DFT results

- non-crystalline In2O3, In atom (bonded to 6 O; 3.44 Å from the defect) at an O vacancy holding two H (charge 0; as two H on metals; the missing O was bonded to 4 In; nearest metals In at 2.1 Å, In at 2.2 Å, In at 2.4 Å, In at 2.9 Å and In at 3.9 Å): r²SCAN (remark: not checked against measurements; a learned potential made the glass; with the core hole its sign may differ) initial-state indium 1s core-electron binding energy minus its mean value in the film without defects 0.21 eV, In 1s binding energy shift without final-state effects, relative to the same atom in the absence of the defect -0.11 eV
- amorphous In-Ga-O with In:Ga = 1:2, In atom (bonded to 4 O and 1 H; to 5 O without the defect; 2.12 Å from the defect) at an O vacancy with two H 3.5 and 4.1 Å away (charge 0; as two H on metals; the missing O was bonded to 1 In and 2 Ga; the metals nearest to the vacant site are Ga at 2.0 Å, In at 2.0 Å, Ga at 2.3 Å, In at 3.0 Å and In at 3.5 Å): r²SCAN (remark: not checked against measurements; a learned potential made the glass; with the core hole its sign may differ) initial-state indium 1s core-electron binding energy minus its mean value in the film without defects 0.42 eV, In 1s binding energy shift without final-state effects, relative to the same atom in the absence of the defect 0.42 eV